Compound & Space group & Functional & Result & observed \\
\hline
zinc-blende GaP & F-43m & HSE06 & theoretical least direct gap 2.86 eV & smallest direct gap = 2.74 eV (approximate) \\
L12 Cu$_3$Au & Pm$\bar{3}$m & r2SCAN & spin polarisation of the current, negative for the minority spin 0.00 %; lowest plasma frequency of any direction 7.58 eV; highest plasma frequency of any direction 7.58 eV; resistivity times mean free path 9.4 10⁻¹⁶ Ω m²; resistivity times mean free path, along the best axis 9.4 10⁻¹⁶ Ω m²; resistivity times mean free path, along the worst axis 9.4 10⁻¹⁶ Ω m² & - \\